Crystal & Symmetry & System & Theory & Result & lab value \\
\hline
Sn2SSe3 & P-3m1 & Cl substituting for Se (site 3 of 3), 16.7% Cl & PBE+D3(BJ) & unit cell dimension a 3.821 Å; c lattice constant 23.64 Å; avg. dopant–NN distance (3 neighbors) 2.845 Å; atomic volume change ΔΩ/Ω$_{0}$ 0.434 % & - \\
zinc-blende BeSe & F$\bar{4}$3m, cubic & Te incorporated on the Se sublattice, 1 in every 27 substituted & DFT (PBEsol) & unit cell dimension a 5.160 Å; avg. dopant–NN distance (4 neighbors) 2.361 Å; atomic volume change ΔΩ/Ω$_{0}$ 1.068 % & - \\
SnGe$_{5}$Si$_{2}$ & P3m1, trigonal & - & r2SCAN meta-GGA & unit cell dimension a 4.036 Å; c lattice constant 13.29 Å & - \\
BaMnO3 & Pm-3m & - & DFT (PBEsol) & unit cell dimension a 3.863 Å & - \\
ZnSb2O4 & P42/mbc & Al substituting for Zn, 1 in 4 & DFT (PBE) & unit cell dimension a 8.476 Å; c lattice constant 6.029 Å; avg. dopant–NN distance (6 neighbors) 1.945 Å; atomic volume change ΔΩ/Ω$_{0}$ -5.690 % & - \\
Nb$_{2}$TaCN$_{2}$ & P3m1, trigonal & W incorporated on the Nb sublattice (next to 6 N), 1 in every 8 substituted & r2SCAN meta-GGA & unit cell dimension a 2.973 Å; c lattice constant 8.612 Å; avg. dopant–NN distance (6 neighbors) 2.188 Å; atomic volume change ΔΩ/Ω$_{0}$ -0.589 % & - \\
V3B2 & P4/mbm & - & r2SCAN meta-GGA & unit cell dimension a 5.706 Å; c lattice constant 3.011 Å; mass density 5.911 g/cc; mean nearest-neighbour distance 2.083 Å; shortest interatomic distance d$_{min}$ 1.787 Å & a = 5.746, c = 3.032 Å, density 5.6 g/cm³ (U3Si2 type) \\
GaSe & P$\bar{6}$m2, hexagonal & - & PBE+D3(BJ) & unit cell dimension a 3.773 Å; c lattice constant 15.84 Å; mass density 5.056 g/cc; mean nearest-neighbour distance 2.460 Å; mean interlayer spacing ⟨d⟩ 7.922 Å & a = 3.755, c = 15.946 Å (ε (2H)); GaSe (hexagonal, P63/mmc): density 5.03 g/cm³ \\
La$_{2}$SrS$_{2}$Se$_{2}$ & Cc, monoclinic & P incorporated on the S sublattice (site 1 of 2), 25% P substitution & DFT (PBEsol) & unit cell dimension a 8.952 Å; lattice constant b 12.49 Å; c lattice constant 7.703 Å; avg. dopant–NN distance (9 neighbors) 3.140 Å; atomic volume change ΔΩ/Ω$_{0}$ 0.459 % & - \\
LiZr & P4/nmm, tetragonal & - & DFT (PBEsol) & unit cell dimension a 3.017 Å; c lattice constant 9.187 Å; mass density 3.900 g/cc; mean nearest-neighbour distance 3.005 Å; mean Zr–neighbor distance (12 nearest neighbors) 3.108 Å & - \\
TiHfS$_{2}$Se$_{2}$ & - & nanosheet & r2SCAN meta-GGA & unit cell dimension a 3.608 Å; lattice constant b 6.250 Å; thickness between the outermost atoms 3.114 Å & - \\
Ga2TeSe & R3m & - & PBE+D3(BJ) & unit cell dimension a 3.938 Å; c lattice constant 24.30 Å; mass density 5.280 g/cc; mean nearest-neighbour distance 2.512 Å; mean interlayer spacing ⟨d⟩ 8.101 Å & - \\
Sr$_{4}$SSe$_{3}$ & R$\bar{3}$m, rhombohedral & - & DFT (PBEsol) & unit cell dimension a 4.344 Å; c lattice constant 42.59 Å & - \\
Ti2CN & Imm2 & O substituting for N, 25% O & DFT (PBE) & unit cell dimension a 2.961 Å; lattice constant b 5.434 Å; c lattice constant 5.137 Å; avg. dopant–NN distance (6 neighbors) 2.231 Å; atomic volume change ΔΩ/Ω$_{0}$ 0.112 % & - \\
CoIrMn$_{2}$Ge$_{2}$ & P$\bar{6}$m2, hexagonal & Ru incorporated on the Ir sublattice, 1 in every 6 substituted & DFT (PBEsol) & unit cell dimension a 4.152 Å; c lattice constant 5.157 Å; avg. dopant–NN distance (11 neighbors) 2.604 Å; atomic volume change ΔΩ/Ω$_{0}$ -0.483 % & - \\
vacancy-ordered double perovskite SnRb$_{2}$Br$_{6}$ & Fm$\bar{3}$m, cubic & Pb incorporated on the Sn sublattice, 1 in every 4 substituted & r2SCAN meta-GGA & unit cell dimension a 10.78 Å; avg. dopant–NN distance (6 neighbors) 2.712 Å; atomic volume change ΔΩ/Ω$_{0}$ 0.830 % & - \\
CoAgSrAs$_{2}$ & P4/nmm, tetragonal & - & DFT (PBE) & unit cell dimension a 4.367 Å; c lattice constant 10.21 Å; mass density 6.894 g/cc; mean nearest-neighbour distance 2.626 Å; shortest interatomic distance d$_{min}$ 2.352 Å & - \\
RbCsCl$_{2}$ & P4/mmm, tetragonal & Sr incorporated on the Rb sublattice, +2% (001) epitaxial strain, dopant fraction 1/8 & DFT (PBE) & unit cell dimension a 4.185 Å; c lattice constant 8.217 Å; avg. dopant–NN distance (8 neighbors) 3.236 Å; atomic volume change ΔΩ/Ω$_{0}$ 0.803 % & - \\
Nb$_{3}$TaCN$_{3}$ & P4mm, tetragonal & W incorporated on the Ta sublattice, 1 in every 4 substituted & DFT-LDA & unit cell dimension a 3.070 Å; c lattice constant 8.868 Å; avg. dopant–NN distance (6 neighbors) 2.177 Å; atomic volume change ΔΩ/Ω$_{0}$ -0.330 % & - \\
calcite-type ScBO$_{3}$ & - & Be incorporated on the B sublattice, 1 in every 6 substituted & DFT (PBE) & unit cell dimension a 4.831 Å; c lattice constant 15.44 Å; avg. dopant–NN distance (3 neighbors) 1.541 Å; atomic volume change ΔΩ/Ω$_{0}$ 0.995 % & - \\
CsMn2P2 & I4/mmm & As substituting for P, 25% As & DFT (PBEsol) & unit cell dimension a 3.766 Å; c lattice constant 14.66 Å; avg. dopant–NN distance (4 neighbors) 2.361 Å; atomic volume change ΔΩ/Ω$_{0}$ 1.948 % & - \\
ZrHfS$_{3}$Te & P3m1, trigonal & As incorporated on the S sublattice (site 3 of 3), 3.7% As substitution & PBE+D3(BJ) & unit cell dimension a 3.665 Å; c lattice constant 11.99 Å; avg. dopant–NN distance (3 neighbors) 2.638 Å; atomic volume change ΔΩ/Ω$_{0}$ -0.187 % & - \\
NiPdPtFe & Pmmm, orthorhombic & Co incorporated on the Pt sublattice, 12.5% Co substitution & DFT (PBEsol) & unit cell dimension a 3.611 Å; lattice constant b 3.761 Å; c lattice constant 3.799 Å; avg. dopant–NN distance (12 neighbors) 2.582 Å; atomic volume change ΔΩ/Ω$_{0}$ -1.156 % & - \\
Os$_{2}$ThB$_{2}$ & Fddd, orthorhombic & Ba incorporated on the Th sublattice, 1 in every 6 substituted & r2SCAN meta-GGA & unit cell dimension a 6.586 Å; lattice constant b 9.127 Å; c lattice constant 10.19 Å; avg. dopant–NN distance (10 neighbors) 3.081 Å; atomic volume change ΔΩ/Ω$_{0}$ 1.014 % & - \\
Ti3Al & P63/mmc & Ta substituting for Ti, under -2.25% of biaxial strain in the (0001) plane, 1 in 18 & DFT (PBEsol) & unit cell dimension a 5.555 Å; c lattice constant 4.670 Å; avg. dopant–NN distance (12 neighbors) 2.814 Å; atomic volume change ΔΩ/Ω$_{0}$ 0.218 % & - \\
Ge$_{5}$Si$_{7}$ & R3, rhombohedral & - & DFT (PBEsol) & unit cell dimension a 6.753 Å; c lattice constant 19.31 Å & - \\
filled skutterudite Fe$_{4}$LaSb$_{12}$ & - & Co incorporated on the Fe sublattice, 12.5% Co substitution & DFT (PBEsol) & unit cell dimension a 9.048 Å; avg. dopant–NN distance (6 neighbors) 2.526 Å; atomic volume change ΔΩ/Ω$_{0}$ -0.179 % & - \\
AlRh$_{3}$ & P6$_{3}$/mmc, hexagonal & - & r2SCAN meta-GGA & unit cell dimension a 5.405 Å; c lattice constant 4.332 Å & - \\
TaZrN$_{2}$ & C2/m, monoclinic & - & DFT (PBEsol) & unit cell dimension a 12.15 Å; lattice constant b 3.049 Å; c lattice constant 5.299 Å; mass density 11.27 g/cc; mean nearest-neighbour distance 2.207 Å; ∠(a, c) of the conventional cell 115.7 ° & - \\
ZrTiSi2 & Pmn21 & Ta substituting for Ti, 12.5% Ta & r2SCAN meta-GGA & unit cell dimension a 3.716 Å; lattice constant b 6.753 Å; c lattice constant 5.174 Å; avg. dopant–NN distance (7 neighbors) 2.666 Å; atomic volume change ΔΩ/Ω$_{0}$ 0.026 % & - \\
SnC & P6$_{3}$mc, hexagonal & B incorporated on the C sublattice (site 2 of 2), 25% B substitution & DFT (PBEsol) & unit cell dimension a 3.568 Å; c lattice constant 11.92 Å; avg. dopant–NN distance (4 neighbors) 2.253 Å; atomic volume change ΔΩ/Ω$_{0}$ 3.190 % & - \\
GeSi$_{5}$ & I$\bar{4}$m2, tetragonal & - & DFT (PBE) & unit cell dimension a 3.904 Å; c lattice constant 16.55 Å; mass density 2.806 g/cc; mean nearest-neighbour distance 2.383 Å; d$_{min}$ (non-H atoms only) 2.375 Å & - \\